Calculations on trigonal Sc3N2 in P-3m1, No. 164 with r2SCAN meta-GGA yield a mean vibrational wavenumber of the Sc sublattice of 262 cm^-1 and a mean vibrational wavenumber of the N sublattice of 465 cm^-1.

Calculations on monoclinic Sr4Te3Se in P2/c, No. 13 with r2SCAN+rVV10 yield a mean vibrational wavenumber of the Sr sublattice of 108 cm^-1, a mean vibrational wavenumber of the Te sublattice of 93 cm^-1 and a mean vibrational wavenumber of the Se sublattice of 110 cm^-1.

With r2SCAN meta-GGA, we obtain for NaBa4Ru3O12 in P63mc a mean vibrational wavenumber of the Na sublattice of 268 cm^-1, a mean vibrational wavenumber of the Ba sublattice of 93 cm^-1, a mean vibrational wavenumber of the Ru sublattice of 254 cm^-1 and a mean vibrational wavenumber of the O sublattice of 394 cm^-1.

Calculations on orthorhombic GaCu2F6 in Pnnm, No. 58 with r2SCAN meta-GGA yield a mean vibrational wavenumber of the Cu sublattice of 155 cm^-1, a mean vibrational wavenumber of the Ga sublattice of 247 cm^-1 and a mean vibrational wavenumber of the F sublattice of 283 cm^-1.

Calculations on Nd2S3 in Pnma with r2SCAN meta-GGA yield a mean vibrational wavenumber of the Nd sublattice of 112 cm^-1 and a mean vibrational wavenumber of the S sublattice of 225 cm^-1.

Calculations on orthorhombic TbBS3 in Pna21, No. 33 with r2SCAN meta-GGA yield a mean vibrational wavenumber of the Tb sublattice of 97 cm^-1, a mean vibrational wavenumber of the B sublattice of 624 cm^-1 and a mean vibrational wavenumber of the S sublattice of 260 cm^-1.

With r2SCAN+rVV10, we obtain for monoclinic AgYCaSe3 in P21/m, No. 11 a mean vibrational wavenumber of the Ag sublattice of 96 cm^-1, a mean vibrational wavenumber of the Ca sublattice of 142 cm^-1, a mean vibrational wavenumber of the Y sublattice of 144 cm^-1 and a mean vibrational wavenumber of the Se sublattice of 135 cm^-1.

With r2SCAN meta-GGA, we obtain for monoclinic V2EuK3O8 in P21/m, No. 11 a mean vibrational wavenumber of the K sublattice of 124 cm^-1, a mean vibrational wavenumber of the Eu sublattice of 124 cm^-1, a mean vibrational wavenumber of the V sublattice of 425 cm^-1 and a mean vibrational wavenumber of the O sublattice of 396 cm^-1.